| formula | case | functional | remark | intensity-weighted band center in the harmonic approximation [cm-1] |
|---|---|---|---|---|
| SiO2(101) (α-cristobalite, 4.9 single silanols/nm²) | band of the bend of OH bonded to Si (the lower in wavenumber of 2 such; 3 modes per cell) at the reacting site after the step O-H* + SiPh(OMe)3 → O-SiPh(OMe)2* + MeOH, cell area 1.6 nm² | GGA-PBEsol | such values missed their lab check in r2SCAN+rVV10; the product may have lower forms | 921 |
| clean Si(001)-(2×1) surface | band of the rock of CH3 bonded to Si (mixed with the wag of SiH2 bonded to C and Si; 2 modes per cell) at the reacting site after the step SiH3CH3(g) → SiH2CH3* + H* (at the two atoms of one dimer (bare Si and bare Si)), cell area 2.4 nm² | rev-vdW-DF2 | the product may have lower forms | 839 |